Mg4Rh2PdAg in R-3m
functional: DFT (r2SCAN)
volume: 15.5 Å³/atom